Calculated properties

Ge_In near the a-HfO₂/a-In₃GaZn₂O₈ interface (distance to interface 2 = 0.7 Å, in a-In₃GaZn₂O₈, O coordination number 6) was studied in r²SCAN (remark: one site in one model; one charge is only metastable; the same calculation in HSE06 missed its lab check), where its (+1/-1) charge transition level above the a-In₃GaZn₂O₈ VBM equals 2.37 eV.